First-principles data

When Mn-site Al (AlMn) in orthorhombic Ba₂MnS₃ (space group #62) (25% Al) is calculated with mBEEF (remark: not the ground state; doubtful: the moment doesn't fit the electron count, so bands are partly filled on this k-mesh), the net magnetic moment of the simulation cell (spin only) is 14.66 μ_B and the maximum atom-resolved spin moment is 4.332 μ_B.

We ran HSE06+D3(BJ) on monoclinic ZrNbSn₂S₈ (space group #6) and found that its DOS within ~0.4 eV of E_F is 0.185 states/eV per atom.

We ran r²SCAN on As-site Sb (SbAs) in Th3P4-type Pa₃As₄ (1 in 16) and found that its lattice constant a is 8.601 angstrom, its average distance from the dopant site to its 9 nearest neighbors is 3.119 angstrom and its volumetric strain based on volume per atom is 1.351 %.

We ran HSEsol on a neutral Au interstitial (Auᵢ) in orthorhombic Pd₁₁Au₄In₉ (space group #65) (48-atom cell) and found that its DOS within ~0.4 eV of E_F is 0.275 states/eV per atom.

We ran rVV10 on Sn-site Bi (BiSn) in trigonal Pb₅SnS₅Te (space group #156) (1 in 4) and found that its DOS within ~0.4 eV of E_F is 0.183 states/eV per atom.

When the (100) face of tetragonal NbRu₃ (space group #139) (7.7 Å film) is calculated with r2SCAN+SOC, the workfunction is 4.38 eV.

We ran EAM (force field) on monoclinic Pd₂Au₈Ag (space group #12) and found that its B_0 is 165 GPa.

We ran HSE on the (110) surface of Mg2NiAg (space group Fm-3m) (6.7 Å film) and found that its calculated E_gap is 0.00 eV.

We ran PET-MAD-S 1.6 (machine-learned potential) on tetragonal BeZnGe₂As₄ (space group #121) and found that its wavenumber of the lowest-lying optical phonon at the Brillouin zone centre (negative if imaginary) is 88.96 cm⁻¹.

We ran DFT-LDA on a neutral vacancy on the Ge sublattice (VGe) in monoclinic SnGeSTe (space group #6) (32-atom cell, from the pure elements) (remark: doubtful: it includes the strain energy of another functional's geometry) and found that its defect formation enthalpy ΔH_f is -0.22 eV.

When the (001) face of monoclinic Pd₂Ni (space group #12) (11.6 Å film) is calculated with r²SCAN, the workfunction is 4.73 eV.

When the (10-11) surface of Pt2NiSi4 (space group R-3m) (9.7 Å film) is calculated with HSE12s, the workfunction is 4.88 eV.

We ran MACE-MPA-0 (machine-learned potential) on Ru-site Cu (CuRu) (site 2 of 2) in 6H-barium ruthenate (space group #194) (1 in 6) and found that its substitution energy E_sub is 0.77 eV.

When tetragonal HfAgGe₂ (space group #129) is calculated with GGA-PBEsol, the enthalpy of formation is -0.37 eV/atom.

We ran GGA-PBEsol on orthorhombic Co₂CuAg₃Al₄ (space group #38) and found that its DOS within ~0.4 eV of E_F is 0.782 states/eV per atom, its spin polarisation in the vicinity of the Fermi level is -54.53 % and its maximum atom-resolved spin moment is 1.683 μ_B.

We ran r2SCAN+D3(BJ) on trigonal ZrPtS₃Se (space group #156) and found that its lattice constant a is 3.643 angstrom and its unit-cell parameter c is 11.18 angstrom.